Within HSE06, a Cr substitutional on Ti (CrTi) in tetragonal strontium titanium trioxide (charge state 0, total spin 1, approximate point group C1) (remark: some of the distortion may be the host's own) is found to have an integrated spin density summed over all Cr sites of 1.93 electrons, an integrated spin density summed over all O sites of 0.04 electrons, an integrated spin density summed over all Sr sites of 0.01 electrons and an integrated spin density summed over all Ti sites of 0.02 electrons.